Within r²SCAN + SOC, ZrP2Se6 (R3, rhombohedral) is found to have a carrier concentration n = p in the undoped material at 900 K of 1.7e+16 per cm³. CsSnSe2S (P-1) was studied in r²SCAN+rVV10, where its root-mean-square displacement of Cs along one axis at 298 K equals 0.175 Å, its root-mean-square displacement of Sn along one axis at 298 K equals 0.132 Å, its root-mean-square displacement of Se along one axis at 298 K equals 0.150 Å and its root-mean-square displacement of S along one axis at 298 K equals 0.149 Å. Within r²SCAN, TeO2 (C2, monoclinic) is found to have a max. thickness-shear k² of 69.6 %, a maximum e_31,f of 1.99 C/m2 and a largest piezoelectric energy harvesting (PEH) figure of merit of 20.9 GPa. Within r²SCAN, Na3NpO4 (Fmmm) is found to have a root-mean-square displacement of Na along one axis at 298 K of 0.138 Å, a root-mean-square displacement of Np along one axis at 298 K of 0.067 Å and a root-mean-square displacement of O along one axis at 298 K of 0.091 Å. Within HSE06 + SOC, SrSe2 (I4/mcm, tetragonal) is found to have a carrier concentration n = p in the undoped material at 900 K of 1.2e+16 per cm³. Conduction-band electrons in aragonite-type PrBO3 was studied in r²SCAN + SOC, where its thermopower at 900 K for a doping level of 1e+18 cm⁻³ equals -776 uV/K, its thermopower at 900 K for a doping level of 1e+19 cm⁻³ equals -578 uV/K, its thermopower at 900 K for a doping level of 1e+20 cm⁻³ equals -380 uV/K and its thermopower at 900 K for a doping level of 1e+21 cm⁻³ equals -184 uV/K. Within r²SCAN, Ba2TeO5 (C2, monoclinic) (remark: signs depend on the cell's orientation) is found to have a clamped-ion electro-optic coefficient r22 of -0.45 pm/V, a clamped-ion electro-optic coefficient r63 of -0.25 pm/V, a clamped-ion electro-optic coefficient r52 of -0.23 pm/V, a clamped-ion electro-optic coefficient r41 of -0.25 pm/V, a clamped-ion electro-optic coefficient r32 of -0.24 pm/V and a clamped-ion electro-optic coefficient r43 of -0.25 pm/V. ZnTi(SO4)3 (R3c, rhombohedral) was studied in r²SCAN (remark: signs depend on the cell's orientation), where its e15 coefficient equals 0.14 C/m2, its e22 coefficient equals 0.22 C/m2, its e31 coefficient equals 0.02 C/m2 and its e33 coefficient equals -0.14 C/m2.